Computed values

Within r²SCAN, the recoil ejection of SiF from the surface of H-capped Si(111) (one H per first-layer Si) functionalized with 7.8 F per nm² by displacement of H (kick along the outward normal to the group SiF as a whole, which has 3 Si-Si bonds to the surface and whose Si lies 1.61 Å below the highest atom, 1.15 nm² cell at 0 K) (remark: Bader's method divides the host's own bonds unreliably) is found to have a q(Si) of the kicked atom (Bader partitioning, before recoil) of 0.78 e and an average net atomic charge (Bader) per Si atom bonded to it before the recoil is applied of 0.06 e. The recoil ejection of Si from the surface of bare Si0.5Ge0.5(100), with buckled dimers (p(2×2)) (kick along the outward normal to the Si atom, which has 3 Si-Ge bonds to the surface and lies 0.88 Å below the highest atom, 1.22 nm² cell at 0 K) was studied in r²SCAN (remark: Bader's method divides the host's own bonds unreliably), where its q(Si) of the kicked atom (Bader partitioning, before recoil) equals 0.23 e and its average net atomic charge (Bader) per Ge atom bonded to it before the recoil is applied equals -0.16 e.